Simulation summary

When MoNi2B4 (space group Immm) is calculated with r²SCAN, the permittivity at 633 nm (ε1) is 4.1 and the permittivity at 633 nm (ε2) is 17.
When Pd2SnY5 (space group I4/mcm) is calculated with r²SCAN, the unscreened plasma energy of free electrons is 1.95 eV, the least unscreened plasma energy over polarisations is 1.89 eV, the lowest plasmon is 12.81 eV, the plasmonic quality −ε1/ε2 at 633 nm is 0.21, the sunlight absorbed by an opaque piece is 45 % and the daylight through a 10 nm film is 36 %.
We ran r2SCAN shifted to the HSE06 gap on cubic double perovskite Ba2BiO6Y and found that its refractive index at long wavelengths is 2.01, its electronic permittivity is 4.03, its refractive index at 589 nm is 2.06, its Abbe number is 29, its onset of direct absorption at 1 per μm is 4.39 eV and its computed onset above band gap is 0.53 eV.
We ran r2SCAN+rVV10 on Tl3AtF2 (space group P21/m) and found that its nearest neighbours (Tl–F) is 2.45 Å and its nearest neighbours (Tl–At) is 3.51 Å.
When SeTe2Y6 (space group C2/m) is calculated with HSE, the computed band gap is 0.00 eV.
We ran r²SCAN on Sr2Pd6Ge (space group P-3m1) and found that its interband ε2 (3 eV) is 12 and its interband ε2 (5 eV) is 5.5.
We ran r²SCAN on Ca2RhSi2 (space group C2/m) and found that its volume is 20.6 Å³ per atom.
We ran r²SCAN on BeMnSe2 (space group I-42d) and found that its net moment is 0.00 μB per atom.
We ran r2SCAN+rVV10 on Pb2Fe(CN)6 (space group P-3) and found that its hole mass (in the ab plane) is 7.3 m_e and its hole mass (along c) is 3.5 m_e.
We ran r²SCAN on AlGe4Pd3Y2 (space group P-4m2) and found that its mean interband ε2 from 800 to 2500 nm is 30.
We ran r²SCAN on CoIn2Sc3 (space group P4/mmm) and found that its shear modulus is 45.3 GPa, its Young's modulus is 115 GPa, its Poisson ratio is 0.26, its density is 5.81 g/cm³, its hydrostatic bulk modulus is 80.5 GPa and its universal anisotropy index is 1.3.
When Li2S5Sr2Zr (space group C2/m) is calculated with r2SCAN shifted to the HSE06 gap, the computed onset above band gap is 0.80 eV, the onset of direct absorption at 10 per μm is 3.40 eV, the direct absorption at 589 nm is 0.088 per μm and the efficiency of an ideal solar cell 0.5 μm thick by direct absorption is 11.1 %.